First-principles data

## a-HfO2 (6.7 OH/nm²), reaction Hf(NMe2)4 → HfC8H24N4(H)* (in which the surface's O-H bond parts, with what it took from the surface in brackets; Hf(NMe2)4 = tetrakis(dimethylamido)hafnium) at a full inhibitor layer of hexafluoroacetylacetone (enol) (bound by Hhfac + OH* → C5HO2F6* + H2O; 2.5 per nm²), 1.19 nm² cell
r²SCAN+rVV10 results
remark: an unconfirmed saddle; one patch of a glass that a learned potential made
atoms-in-molecules (AIM) charge of the reacting O atom at the transition state: -1.30 e
atoms-in-molecules (AIM) charge of the reacting H atom at the transition state: 0.56 e
atoms-in-molecules (AIM) charge of the reacting N atom at the transition state: -1.20 e

## otherwise H-covered Si(110), band of the bend of SiH bonded to Ge and two Si (mixed with the bend of SiH bonded to three Si; 2 modes per cell) at the reacting site after the step Cl* + H* → HCl(g) (at two bonded surface atoms (Si-Cl and Ge-H)), 1.3 nm² cell
GGA-PBEsol results
remark: the product may have lower forms
ω_harm (intensity-weighted mean): 578 cm-1

## B2 RuGa (space group Pm-3m)
TASK results
remark: not checked against measurements
ρ₀λ product (constant mean free path approximation): 5.85 ×10⁻¹⁶ Ω m²

## α-Al2O3, N incorporated on the O sublattice next to N incorporated on the O sublattice, charge 0, atom: N with 1 N at 1.72 Å and 3 Al at 1.82 to 1.96 Å, part of the defect
r²SCAN ΔSCF results
remark: such values missed their lab check
N 1s core-level shift with respect to N_O in the -1 charge state: 2.74 eV
initial-state component of the N 1s XPS chemical shift, referenced to nitrogen substituting for oxygen in the -1 charge state: 3.12 eV
final-state contribution to the N 1s core-level shift relative to N on the O site in charge state -1: -0.38 eV

## the reaction CHNC(CH3)NC* → CH3CNCH* + CN* on Ir(111)
rev-vdW-DF2 results
remark: not checked against measurements
reaction energy relative to isolated adsorbed species, without coadsorbate interactions: 1.20 eV

## amorphous Si3N4 with 4.3 F and 4.3 NH per nm², etch step (*N)2SiF2 + CH3F(g) → (*N)SiF3 + *N(CH3) (CH3F breaking the Si-N back bond; once the site has reacted with 1 HF), at the Si that starts bonded to F at 1.58, F at 1.58, N at 1.72 and N at 1.74 Å, whose 1.72 Å bond breaks, 1.16 nm² cell
HSE06-D3(BJ)//r²SCAN+rVV10 results
remark: r2SCAN+rVV10 missed its lab check on barriers; its edge-sharing tetrahedra may be unusually reactive; one patch of a glass that a learned potential made; one site of one small amorphous model; the surface is metastable, as it has a lower form
E(TS) − E(adsorbed reactants): 3.06 eV
saddle-point energy relative to the separated-reactant asymptote: 2.70 eV
activation energy of the reverse reaction: 3.66 eV
effective barrier (largest energy rise from an earlier to a later state along the pathway): 3.06 eV

## gaseous Mo(C2H4)(CO), name: carbonyl(ethylene)molybdenum
ωB97M-V//ωB97X-D3(BJ) results
remark: a ground state's spin is unsure
Mo 4d character of the vertically ionized orbital: 61 %
Mo 5s character of the vertically ionized orbital: 32 %
C 2p character of the vertically ionized orbital: 4 %
rms radius of the orbital vacated by ionization without geometry relaxation: 1.6 Å

## Ru(0001), with a quarter layer of O in hcp hollows (2×2), C atom (in C4H10Ga; bonded to 3 H and C; one of 2 alike) of reacted GaEt3 (split into C4H10Ga (on Ru) and C2H5 (on Ru)), coverage 0.99 per nm²
r²SCAN ΔSCF on r²SCAN+rVV10 geometries results
remark: its lab check passed, but had no case like this; other products may be lower
C 1s core-level binding energy relative to EF (calibrated against one experimental peak): 284.10 eV

## Si segregant at the Ti-terminated Al(111)/TiN(111) coincidence interface, one solute atom per 0.90 nm², matched at 13:12 surface cells, rotated by 16.1°, TiN strained by -1.7% and -1.7%
GGA-PBEsol results
remark: the same calculation in r2SCAN missed its lab check; an idealized interface, with no sites tried inside the TiN; the fracture surfaces are metastable; the conductor would break within itself first
free-surface minus interface segregation energy per solute atom (Rice-Wang, negative = embrittling), with the solute on the Al fracture surface: 0.35 eV

## regular Si-O bond near the interface of HfO2/SiO2 on Si0.75Ge0.25(001) strained to Si, 0.5 Å into the amorphous SiO2 from interface 1, the upper (001) face of Si0.75Ge0.25 against SiO2, total charge 0, reaction: Si-O + NH3 → Si-NH2 + H-O
r²SCAN results
remark: one path at one site in one model; the products have a lower arrangement; not checked against measurements
final-state energy on the reaction path, measured from the unreacted neutral site and isolated NH3: 0.81 eV

## gaseous SiF(NH2)3, name: triaminofluorosilane
ωB97X-D3(BJ) results
Si–F interatomic distance: 1.610 Å
minimum Si–N distance between central atom and ligand: 1.698 Å
longest center-to-ligand Si–N distance: 1.709 Å
smallest angle subtended at silicon by its fluorine and nitrogen neighbours: 103 deg
maximum bond angle θ(F-Si-N): 118 deg
narrowest N–Si–N angle: 106 deg

## bare W(110), reaction [C2H5S]* + Mo(CO)6 → [C2H5S]Mo(CO)5* + CO at a full inhibitor layer of ethanethiol (bound by EtSH → C2H5S* + ½ H2; 6.1 per nm²), 1.48 nm² cell, gas at 10 Pa
transition-state theory on rev-vdW-DF2//r²SCAN+rVV10 results
remark: not checked against measurements; from a constrained structure, not a true saddle; the final products' energy is unknown; with estimated vibrations
log10 of the net turnover frequency in s⁻¹ at 150 °C, neglecting competing reactions: -55.2
log10 of the net turnover frequency in s⁻¹ at 250 °C, neglecting competing reactions: -45.2
log10 of the net turnover frequency in s⁻¹ at 350 °C, neglecting competing reactions: -38.3

## molecular O2 interstitial defect in amorphous InGaO (In/Ga = 1/1), at a site beside a void where it rests at charge 0 as a triplet O2 molecule, with O bonded to no metal, and O bonded to no metal
HISS results
remark: a learned potential made the glass; not checked against measurements, and a related check on crystals missed; one site in one model
effective correlation energy U: -0.37 eV

## gas-phase reaction Hf(NMe2)4 + H2S → Hf(NMe2)3(SH) + HNMe2
transition-state theory on ωB97M-V//PBE0-D3(BJ) results
remark: not checked against measurements; the reactants first form a complex; the barrier from the reactants' complex may be much higher
log10 of the effective first-order rate constant in s⁻¹ for 100 Pa of coreactant at 200 °C: 1.6
log10 of the effective first-order rate constant in s⁻¹ for 100 Pa of coreactant at 300 °C: 1.6
log10 of the effective first-order rate constant in s⁻¹ for 100 Pa of coreactant at 400 °C: 1.7

## Cu(111) (clean surface), reaction [C2H3O2]* + MoCl5 → Cl* + [C2H3O2]MoCl4* at a full inhibitor layer of acetic acid (bound by AcOH → C2H3O2* + ½ H2; 6.7 per nm²), 1.48 nm² cell
optB88-vdW//r²SCAN+rVV10 results
remark: not checked against measurements; a higher saddle may lie on the way; an unconfirmed saddle; the adsorbed precursor is ionized, so this holds only at about one per cell
ETS − EIS, with the adsorbed state as initial state (IS): 1.20 eV

## O vacancy in the near-interface region of crystalline monoclinic HfO2(001) on amorphous SiO2, 3.4 Å into the monoclinic HfO2 from interface 1, at a site bonded to 3 Hf
r²SCAN results
remark: one site in one model; the defect moves or rebonds away from this site; the same calculation in HSE06 missed its lab check
height of the +2/0 charge-state transition level above the valence band maximum of monoclinic HfO2: 3.67 eV